- 1:2 ordered perovskite barium cobalt tantalate, Sn-for-Ta substitution, sublattice concentration 1/4: r2SCAN maximum atom-resolved spin moment 2.926 μB
- Cs2MnCl4 (dicesium manganese tetrachloride) [C2/m, #12]: optB88-vdW maximum atom-resolved spin moment 4.474 μB; vs experiment: Cs2MnCl4 (α (low-temperature, K2NiF4 type), I4/mmm): ordered moment = 4.9 μB (for Mn, 4.2 K, neutron diffraction)
- La2Sn2O7 (lanthanum stannate) [Fd-3m, #227], Re-for-Sn substitution, sublattice concentration 1/8: PBEsol (remark: doubtful: two programs disagree under PBEsol) maximum atom-resolved spin moment 1.664 μB
- CsVF3 [Pm-3m]: r2SCAN+rVV10 maximum atom-resolved spin moment 2.448 μB
- NiBiO4 (110) [I41md, #109], thickness t = 7.1 Å: HSE06 maximum atom-resolved spin moment 1.026 μB
- La3MnGaS7 [P63, #173]: BEEF-vdW (remark: not the ground state) maximum atom-resolved spin moment 4.259 μB
- MnZn2N3 [Cmc21, #36]: r2SCAN+rVV10 (remark: not the ground state) maximum atom-resolved spin moment 1.769 μB
- Ba3Fe2InO9 [P-3m1, #164], Zn-for-Fe substitution, sublattice concentration 1/4: r2SCAN maximum atom-resolved spin moment 2.791 μB
- UOS (uranium(IV) oxysulfide) [P4/nmm, #129], (100) face, thickness t = 3.7 Å: r2SCAN maximum atom-resolved spin moment 1.697 μB
- Rb2KMnF6 [I4/m, #87]: PBEsol maximum atom-resolved spin moment 3.328 μB
- Ba3ZrFe2O9 [P-3m1, #164]: r2SCAN maximum atom-resolved spin moment 3.403 μB
- ScBi2S4Br [C2/m, #12], neutral Bi vacancy, 48-site supercell: r2SCAN (remark: doubtful: differences from other cells or methods may come from unequal k-meshes, smearings or other settings) maximum atom-resolved spin moment 0.323 μB
- RbHoS2 [R-3m]: HLE16 (remark: not the ground state) maximum atom-resolved spin moment 3.338 μB
- BaVF6 (11-20) [R-3m, #166], thickness t = 11.1 Å: r2SCAN+rVV10 maximum atom-resolved spin moment 0.826 μB
- MgCoO3 (0001) [R-3, #148], thickness t = 9.0 Å: HSE06 maximum atom-resolved spin moment 1.040 μB
- Sr2SnO4 (distrontium stannate) [Pbam, #55], neutral Sn vacancy, 28-site supercell: r2SCAN maximum atom-resolved spin moment 0.849 μB
- Li2UTe3 (010) [C2/m, #12], thickness t = 6.4 Å: HSE06 maximum atom-resolved spin moment 2.300 μB
- ScCoGe, (10-10) film, about 11 Å thick (on the ordered crystal's own axes), with Hf for the outermost Sc: HSE06 (remark: doubtful) maximum atom-resolved spin moment 1.925 μB
- Hf3TiS5Se3, neutral Se vacancy (site 1 of 3) in a sheet, 36-site supercell: HISS maximum atom-resolved spin moment 0.810 μB
- Co2Ni, (001) slab, thickness ≈ 10 Å, indexed as {100} in the underlying cubic cell, Ru substituted for the outermost Co: HSE06 maximum atom-resolved spin moment 2.181 μB
- SrMnZrN3, (110) slab, ≈9-Å-thick layer with the outermost Sr substituted by Pb, indices in the ordered crystal's lattice basis: HISS maximum atom-resolved spin moment 3.007 μB
- MnPtSe4 [C2/m, #12], two-dimensional crystal, 2-layer slab: rev-vdW-DF2+U (remark: not the ground state) maximum atom-resolved spin moment 3.901 μB
- SrV3O8 (100) [C2/m, #12], thickness t = 4.3 Å: r2SCAN+rVV10 maximum atom-resolved spin moment 0.423 μB
- Ir4YBiO12 [C2/m, #12]: HISS maximum atom-resolved spin moment 0.794 μB
- MoO2 (molybdenum(IV) oxide), (111) slab, thickness t ≈ 8 Å: HSEsol maximum atom-resolved spin moment 1.429 μB
- ZrNb2MoS8 [P3m1, #156], neutral Mo-on-Nb antisite (site 2 of 2), 36-site supercell: HISS maximum atom-resolved spin moment 0.652 μB
- Ca2CrSbO6 [P21/c], (010) surface, 11.0 Å film: r2SCAN maximum atom-resolved spin moment 2.466 μB
- BaCuP2O7 [P-1, #2], neutral O vacancy (site 6 of 7), 44-site supercell: HSE06 maximum atom-resolved spin moment 0.806 μB
- wadsleyite (Mg2SiO4) [Imma], Cr substituting for Si, 1 in 4: PBEsol (remark: doubtful: two programs disagree under PBEsol) maximum atom-resolved spin moment 1.778 μB
- Al2VO5 [Cmcm], (001) surface, 4.8 Å film: HSE06 maximum atom-resolved spin moment 0.771 μB
- MnAt2 [C2/m, #12]: optB88-vdW maximum atom-resolved spin moment 4.270 μB
- Co2B2O5 (cobalt pyroborate) [P-1, #2]: PBEsol maximum atom-resolved spin moment 2.538 μB